Task: estimate the r²SCAN result for Ta₃Cu₂ [I4/mmm].
Answer: density of states within about 0.4 eV of the Fermi level 0.520 states/eV per atom

Task: estimate the r²SCAN result for YIr₃Al₂ [P6/mmm].
Answer: lattice constant a 5.525 Å, lattice constant c 3.825 Å, density 11.82 g/cm³, mean distance to the nearest neighbour 2.607 Å and mean distance from Al to its 6 nearest neighbours 2.490 Å

Task: estimate the r²SCAN result for the (010) surface of MnAlSi [Pnma] (9.1 Å film) (remark: doubtful).
Answer: largest spin moment on one atom 3.320 μB

Q: What does GGA-PBEsol give for a neutral Al-on-Ca antisite in Ca2MgAg3Al4 [P-4m2] (30-atom cell)?
A: The density of states within about 0.4 eV of the Fermi level is 0.442 states/eV per atom.

Q: What does r²SCAN give for a slab model of the (001) surface of Pb₂RuBiO₆ (about 8 Å thick (on the ordered crystal's own axes)) (remark: not the ground state)?
A: The ionization energy is 4.5 eV.

Task: estimate the r2SCAN+SOC result for a neutral Te-on-Ge antisite in Y8Ge3SbTe4 [R-3m] (32-atom cell, from the pure elements) (remark: doubtful: it includes the strain energy of another functional's geometry).
Answer: formation energy -0.9 eV

Task: estimate the GGA-PBEsol result for La2Ni2Pd4B [I4/mmm].
Answer: calculated band gap 0.0 eV

Q: What does HISS give for an atomically thin sheet of HgI₂?
A: The calculated widest gap near the Fermi level is 3.251 eV and the calculated gap between filled and empty levels is 3.251 eV.

Task: estimate the GGA-PBEsol result for the (100) surface of TaGa2Al [I4/mmm] (3.8 Å film).
Answer: work function 4.2 eV

Task: estimate the LDA result for In₂Sb₃GaTe₉ [Cm] (remark: doubtful: it includes the strain energy of another functional's geometry).
Answer: formation energy -0.2 eV per atom

Q: What does HSE06 give for Nb₂V₂CN₃ [P3m1]?
A: The density of states within about 0.2 eV of the Fermi level is 0.258 states/eV per atom.

Task: estimate the HSE06 result for Ti₁₁Sb₅ [C2].
Answer: density of states within about 0.4 eV of the Fermi level 0.642 states/eV per atom

Q: What does HSE06 give for the (100) facet of PtAgCu₂ [I4/mmm] (4.0 Å film)?
A: The density of states within about 0.2 eV of the Fermi level is 0.275 states/eV per atom.

Q: What does LDA give for a slab model of the (112̄0) surface of LaCrAs₂ (about 8 Å thick (on the ordered crystal's own axes), with Y for the outermost La)?
A: The work function is 4.0 eV.

Task: estimate the HSE06 result for KAgC₂ [P4/mmm].
Answer: lattice constant a 4.314 Å, lattice constant c 5.317 Å, density 2.869 g/cm³, mean distance to the nearest neighbour 1.906 Å and shortest distance between two atoms 1.236 Å

Task: estimate the GGA-PBEsol result for Zr₃Pd₄P₂As₂ [I4̄2m].
Answer: formation energy -0.7 eV per atom

Task: estimate the r²SCAN result for the (100) facet of Cr₃Rh₄ [C2/m] (8.2 Å film) (remark: doubtful).
Answer: density of states within about 0.2 eV of the Fermi level 1.181 states/eV per atom, spin polarisation near the Fermi level 17.97 % and largest spin moment on one atom 3.418 μB

Q: What does r²SCAN give for the (010) facet of Hg₃STe₂ [Cmc2₁] (3.8 Å film)?
A: The surface energy is 0.1 J/m².

Task: estimate the r²SCAN result for a neutral La vacancy (site 1 of 2) in MgLaSn [P63/mmc] (36-atom cell).
Answer: density of states within about 0.4 eV of the Fermi level 0.542 states/eV per atom

Task: estimate the LDA result for the (101) surface of Mn2Pd3 [I4/mmm] (9.0 Å film) (remark: not the ground state; doubtful: it includes the strain energy of another functional's geometry).
Answer: surface energy 2.2 J/m²

Task: estimate the LDA result for the (112̄0) facet of CsRbO [R3m] (8.2 Å film).
Answer: electron affinity 1.7 eV

Task: estimate the r²SCAN result for Mg6Bi2N [Fm-3m].
Answer: density of states within about 0.2 eV of the Fermi level 0.339 states/eV per atom

Q: What does EV93 give for YZnIn₂ [P4/mmm]?
A: The density of states within about 0.4 eV of the Fermi level is 0.360 states/eV per atom.

Q: What does HISS+SOC give for the (001) facet of delta-PtBi₂ (10.4 Å film) (remark: doubtful)?
A: The density of states within about 0.2 eV of the Fermi level is 0.442 states/eV per atom.

Q: What does GGA-PBEsol give for HfNi₄P₂ [P4₂/mnm]?
A: The density of states within about 0.4 eV of the Fermi level is 0.668 states/eV per atom.

Task: estimate the GGA-PBEsol result for the (010) surface of AuCu4 [Immm] (3.5 Å film) (remark: doubtful).
Answer: density of states within about 0.2 eV of the Fermi level 0.335 states/eV per atom

Q: What does AM05 give for V_Ba⁰ in Ba₃MgLa₃Se₈ [R3̄m] (30-atom cell)?
A: The density of states within about 0.4 eV of the Fermi level is 0.006 states/eV per atom.

Task: estimate the r²SCAN result for the (001) facet of VCr₂Pt₈ [Immm] (11.5 Å film).
Answer: mean distance to the nearest neighbour 2.624 Å, distance between the film's outermost nuclei 9.541 Å and shortest distance between two atoms 2.564 Å

Q: What does HSE06 give for MgLa2Y [P4mm]?
A: The density of states within about 0.4 eV of the Fermi level is 1.066 states/eV per atom.

Task: estimate the HSE06 result for the (110) surface of HfZr3NbN5 [I4mm] (9.0 Å film).
Answer: calculated band gap 0.0 eV

Task: estimate the HSE06 result for Ni_Ir in a sheet of IrSF (1 in 12) (remark: doubtful: differences from other cells or methods may come from unequal k-meshes, smearings or other settings).
Answer: calculated gap between filled and empty levels 0.377 eV

Q: What does r²SCAN give for Sn2Ag3AuIn2Bi2 [P3m1] (remark: doubtful: the cell and its end members may not have kept one structure)?
A: The energy of mixing from SnAu2InBi and SnAg2InBi in the P3m1 structure is 76.14 meV/atom.